First-principles data

DFT (r2SCAN) gives a random solid solution of Ti0.733Zr0.267C in Fm-3m an atomic volume of 11.0 A^3/atom.

r2SCAN+rVV10 predicts that AgAl4Se7 in Pmn21 has an atomic volume of 27.6 A^3/atom.

r2SCAN+rVV10 gives a random solid solution of GaSb0.756P0.244 in F-43m an atomic volume of 26.1 A^3/atom.

r2SCAN+rVV10 predicts that antimony phosphate in P21/m has an atomic volume of 13.4 A^3/atom.